orthorhombic In2 Pt1 Sr1 in Cmcm (r2SCAN structure, axes a < c < b) was studied in LAK, where its average carrier speed at the Fermi level equals 7.01 ×10⁵ m/s.

Ca3Au4 in R-3 (r2SCAN structure) was studied in r2SCAN, where its average carrier speed at the Fermi level equals 5.77 ×10⁵ m/s.

tetragonal K2 Mg5 Sn3 in I4/mmm (r2SCAN structure) was studied in PBEsol, where its average carrier speed at the Fermi level equals 3.56 ×10⁵ m/s.

Within r2SCAN, tetragonal Ag2 As2 Ba1 in I4/mmm (r2SCAN structure) is found to have an average carrier speed at the Fermi level of 4.69 ×10⁵ m/s.

orthorhombic Ca1 Ge1 Pt1 in Pnma (r2SCAN structure, axes b < a < c) was studied in PBEsol, where its average carrier speed at the Fermi level equals 5.48 ×10⁵ m/s.

cubic Ga1 Li1 in Fd-3m (r2SCAN structure) was studied in HSE06, where its average carrier speed at the Fermi level equals 6.77 ×10⁵ m/s.

simple cubic elemental antimony (r2SCAN structure) was studied in r2SCAN (remark: without dispersion, so weakly bound layers or chains may lie too far apart; the lattice has imaginary phonons at 295 K in one or more functionals), where its average carrier speed at the Fermi level equals 16.9 ×10⁵ m/s.

Within HSE06, SrPtAs in P63/mmc (r2SCAN structure) is found to have an average carrier speed at the Fermi level of 8.30 ×10⁵ m/s.

Within r2SCAN, hexagonal Ba1 Mo3 Se3 in P63/m (r2SCAN structure) is found to have an average carrier speed at the Fermi level of 5.23 ×10⁵ m/s.

Within PBEsol, L12 LaTl3 in Pm-3m (r2SCAN structure) is found to have an average carrier speed at the Fermi level of 7.99 ×10⁵ m/s.

tetragonal Se1 Ta2 in P4/nmm (r2SCAN structure) was studied in LAK (remark: without dispersion, so weakly bound layers or chains may lie too far apart), where its average carrier speed at the Fermi level equals 3.31 ×10⁵ m/s.

Within PBEsol, monoclinic Al8 Mo3 in C2/m (r2SCAN structure, axes b < a < c) (remark: its Fermi surface is small, so slight doping could change this greatly; it has a gap, or nearly one, in some functional, so may be no metal) is found to have an average carrier speed at the Fermi level of 2.25 ×10⁵ m/s.